When SiI3 adsorbed on Si-terminated C49-TiSi2(021) (axes a < c < b) is calculated with rev-vdW-DF2 (remark: the surface itself rearranges; an adsorbate has partly split; some starts fell apart, so it may be short-lived), the shortest Si–Ti bond length between adsorbate and surface is 2.61 Å.